Calculated properties

Task: estimate the r2SCAN result for the (110) surface of Zr4FeCu3 [P4/mmm] (9.0 Å film) (remark: doubtful).
Answer: surface energy γ 1.7 J m-2

Q: What does WC give for the (100) surface of Sr2Pd2Ag [P4/mbm] (11.1 Å film) (remark: doubtful: it includes the strain energy of another functional's geometry)?
A: The surface energy γ is 1.0 J m-2.

Q: What does HISS give for the (010) surface of Ca2Pt2In intermetallic [C2/c] (5.6 Å film) (remark: doubtful: it includes the strain energy of another functional's geometry)?
A: The surface energy γ is 0.9 J m-2.

Task: estimate the r2SCAN+D3(BJ) result for the (110) surface of barium strontium sulfide BaSr3S4 [P4/mmm] (12.2 Å film).
Answer: surface energy γ 0.5 J m-2

Q: What does r2SCAN give for the (010) surface of GdSi (gadolinium monosilicide) [Pnma] (3.8 Å film)?
A: The surface energy γ is 1.2 J m-2.

Q: What does r2SCAN+SOC give for the (110) surface of MgAgSn intermetallic [I4/mmm] (4.5 Å film) (remark: doubtful: it includes the strain energy of another functional's geometry)?
A: The surface energy γ is 0.6 J m-2.

Task: estimate the OFR2 result for the (100) surface of calcium hafnium oxide Ca2Hf3O8 [C2/m] (10.5 Å film) (remark: doubtful: it includes the strain energy of another functional's geometry).
Answer: surface energy γ 0.8 J m-2

Q: What does rev-vdW-DF2 give for the (001) surface of Ir5Rh4 intermetallic [Immm] (22.8 Å film) (remark: doubtful: it includes the strain energy of another functional's geometry)?
A: The surface energy γ is 3.3 J m-2.